First-principles data

* amorphous InGaZnO4 with a low mass density of 5.24 g cm⁻³, O atom (neighbours In at 2.07 Å (which has 4 O), In at 2.16 Å (5 O), In at 2.18 Å (6 O); 3.63 Å from the defect) at an O vacancy holding two H (charge 0; as two H on metals; the missing O was bonded to 2 Ga and 2 Zn; nearest metals Ga at 1.8 Å, Zn at 2.1 Å, Ga at 2.7 Å, Zn at 2.7 Å and Zn at 3.6 Å): LAK on r2SCAN geometries (remark: such values missed their lab check; a learned potential made the glass; includes a lasting rearrangement of the glass) ¹⁷O NMR quadrupolar coupling parameter C_Q 4.42 MHz, quadrupolar asymmetry 0.17